Simulation summary

Crystal & Space group & Case & Functional & Remark & Result \\
\hline
TaN & P-6m2 & cleavage through a sheet of O on N sites in the (10-10) plane, WC-type structure, 2.95 O per nm² or 1 per 4 primitive cells of the plane, neutral cell, cut between atomic planes 1.70 Å apart, with N outermost on one side and Ta on the other & r2SCAN & r2SCAN probably overstates the clean faces' magnetism & tensile stress across the cleavage plane when rigidly opened by 0.25 Å 45.0 GPa; tensile stress across the cleavage plane when rigidly opened by 0.45 Å 56.6 GPa; tensile stress across the cleavage plane when rigidly opened by 0.52 Å 57.3 GPa; tensile stress across the cleavage plane when rigidly opened by 0.65 Å 55.1 GPa; tensile stress across the cleavage plane when rigidly opened by 0.9 Å 40.9 GPa; tensile stress across the cleavage plane when rigidly opened by 1.4 Å 9.48 GPa \\
amorphous SiO2 surface with 4.1 OH groups per nm² & - & band of the Si-O stretch of OH bonded to Si (mixed with the motion of the slab's own bonds; bend of OH bonded to Si; 5 modes per cell) at the reacting site before the step O-H* + HfCl4 → O-HfCl3* + HCl, slab model with a cell area of 1.5 nm² & r²SCAN+rVV10 & one small patch, and a learned potential made the glass & average length of the stretching bonds 1.619 angstrom; bond-parallel Cartesian force constant k_∥ between the two bonded atoms 28.2 eV/Å²; share of the assigned vibration in the band 61 % \\
4H-SiC & - & beryllium-on-silicon substitution adjacent to an oxygen interstitial defect, lowest-energy configuration for each charge state & r2SCAN & not checked against measurements & lowest principal elastic dipole moment at charge -2 and E_F = E_v (positive sign: defect expands the lattice) 0.3 eV; elastic dipole tensor, middle principal component, q = -2, E_F at VBM, positive if the defect expands the lattice 5.3 eV; highest elastic dipole principal value for the defect with charge -2, Fermi level at the top of the valence band (expansion positive) 27.3 eV \\
C & Fd-3m & Se on C's site, charge +1, spin 1/2, about Cs symmetry, nucleus: C with 4 C at 1.52 to 1.57 Å, 2.45 Å from the atom with the most spin, mean of 2 alike & DD-PBE0 on HSE06 geometries & - & A_iso(¹³C) 47.6 MHz; dipolar part of the ¹³C hyperfine interaction, (A∥ − A_iso)/2 0.81 MHz; integrated spin magnetization in the atom's Voronoi volume 0.024 electrons \\
one fluorine atom on free-standing single-layer hexagonal BN containing a single nitrogen vacancy & - & saddle-point configuration for permeation, upper denotes one of the optimized defect's two different faces & rev-vdW-DF2 on r²SCAN+rVV10 geometries & - & size of the largest atomic magnetic moment antiparallel to the main moment, integrated over its PAW sphere 0.35 μB; μ_max (PAW sphere) 0.35 μB \\
single C adatom on clean RuO2(110) & - & - & rev-vdW-DF2 & not checked against measurements; the adatom is metastable, as it's lower once it enters or rearranges the surface & adsorption energy relative to the free atom (negative = bound) -6.011 eV \\
C on O's site near the interface of amorphous SiO2 on β-Ga2O3(-201) & - & 3.2 Å from interface 1 on the β-Ga2O3 side & HSE06 & one site in one model; shallow levels aren't counted; includes a wider rearrangement of the stack; its depth differs with its charge & favored defect charge state with the Fermi level at E_V of β-Ga2O3 6 e; preferred charge state for Fermi level at CBM (β-Ga2O3) -2 e \\
HfSi2 & Cmcm & oxygen interstitial defect adjacent to a silicon-site vacancy, vacancy at the Si 4c site, NN shell Si at 2.58 Å & RPBE + defect scattering theory & not checked against measurements & orientationally averaged specific residual resistivity (dilute limit) 51.5 μΩ cm per at.% \\
gaseous Sc(OEt)3 & - & name: triethoxoscandium & ωB97M-V//ωB97X-D3(BJ) & - & O(2p) character of the hole left by vertical ionisation 77 %; H(1s) character of the hole left by vertical ionisation 11 %; C(2p) character of the hole left by vertical ionisation 10 %; rms radius of the orbital vacated by ionization without geometry relaxation 2.5 angstrom \\
non-crystalline Ga-Zn oxide of metal composition Ga:Zn = 1:2 & - & O atom (bonded to 1 Ga and 2 Zn at 1.83 to 2.00 Å), quenched structure 6, no defects & r²SCAN with semicore states & such values missed their lab check; a learned potential made the glass & ¹⁷O QCC (C_Q) 4.86 MHz \\
TiSi2 & Fddd & antimony-on-silicon substitution, chemical-potential range limited by precipitation of the pure elements or by vacancies forming spontaneously, without other compounds as competing phases & PBEsol on r²SCAN geometries & not checked against measurements & defect formation energy of dissolved Sb, Ti-rich chemical potentials, bulk Sb reference 0.12 eV; defect formation energy of dissolved Sb, Si-rich chemical potentials, bulk Sb reference 1.12 eV \\
AlEt3 adsorbed on bare MgO(100) & - & associative (non-dissociative) adsorption at 0.71 nm⁻² & r²SCAN+rVV10 & not checked against measurements; counts from the monomer, though the vapour can be largely dimers & adsorption energy (negative if bound) -2.10 eV \\
Au & Fm-3m & chlorine interstitial defect, other low-energy Cl position, CN = 6 (Au), 2.06 Å to the nearest regular Au lattice site & r²SCAN+rVV10 on rescaled r²SCAN geometries & not checked against measurements; the small cell strains the interstitial, raising its energy & energy relative to the most stable r2SCAN site (Cl with 4 Au neighbors) excluding zero-point energy 0.24 eV \\
monoclinic ZrO2 & P21/c & F on O's site next to Ti on Zr's site, in its lowest form at each charge & HSE06 & the supercell may bias an open shell's anisotropy; not checked against measurements & formation energy change ΔE_form of the defect in charge state 0 for a -1.5% hydrostatic change in cell volume -60 meV; formation energy change ΔE_form of the defect in charge state 0 for a +1.5% hydrostatic change in cell volume 58 meV; strain-induced shift in formation energy under -2% in-plane biaxial strain on (001), charge state q = 0 -86 meV; strain-induced shift in formation energy under +2% in-plane biaxial strain on (001), charge state q = 0 51 meV; change in defect formation energy at -1% strain under uniaxial stress along [100], charge state 0 -8 meV; change in defect formation energy at +1% strain under uniaxial stress along [100], charge state 0 6 meV \\
initially bare W(110), then modified (added O: 14.2 per nm²) & - & recoil ejection of O from the surface, kick along the outward normal to the O atom, which has 3 O-W bonds to the surface and is outermost, 0.85 nm² cell at 0 K, one trajectory after a recoil of 7.217 eV & r²SCAN molecular dynamics & - & surface-normal KE of O (t = 6.04 fs) 5.28 eV; surface-normal KE of O (t = 13.99 fs) 2.23 eV; surface-normal KE of O (t = 26.02 fs) 1.05 eV; surface-normal KE of O (t = 43.04 fs) 0.52 eV; surface-normal KE of O (t = 64.04 fs) 0.35 eV \\
clean GaN(10-10) surface & - & Cl atom (bonded to Ga of the surface) of reacted HCl (split into Cl (on Ga) and H (on N)), adsorbed at a surface density of 1.01 × 10¹⁴ per cm² & r²SCAN ΔSCF on r²SCAN+rVV10 geometries & its lab check passed, but had no case like this; other products may be lower & BE(Cl 2p3/2) relative to E_vac of the surface prior to adsorption (single-line experimental calibration) 203.35 eV \\